DFT results

Formula; Space group; System; Functional; Remark; Result; experiment
La5YBi2Te4; C2, monoclinic; -; DFT (PBEsol); -; volume per atom 32.7 Å³/atom; -
Y2AgSn; P4/mmm, tetragonal; -; HSE06 hybrid DFT; -; "elastic stiffness c33 89.45 GPa; elastic stiffness c44 41.21 GPa; ν_H 0.303"; -
Sr3As2P; P-62m, hexagonal; -; DFT-LDA; doubtful: it includes the strain energy of another functional's geometry; formation energy from the elements -1.17 eV per atom; -
Cu2SnCl6; R3, rhombohedral; -; r2SCAN+rVV10; -; computed band-gap energy 1.11 eV; -
Au2Ag3Cu2; Cmmm; (110) surface, 12.0 Å film; DFT (PBEsol); -; E_vac − E_F 4.57 eV; -
Ca3MgPd8; P1, triclinic; neutral V_Ca center (next to 4 Ca and 12 Pd), pure-element reservoirs, 36-atom supercell; HSE06 hybrid DFT; doubtful: it includes the strain energy of another functional's geometry; formation energy 2.37 eV; -
β-TaNO; -; -; DD-PBE0; -; "computed largest spacing between adjacent energy levels near the Fermi level 2.957 eV; computed energy gap between occupied and unoccupied states 2.957 eV"; band gap = 2.4 eV
AgAlSiSe4; I-4, tetragonal; Zn_Ag center, 1 out of 5; HSE06 hybrid DFT; doubtful: it includes the strain energy of another functional's geometry; energy of substitution 1.18 eV; -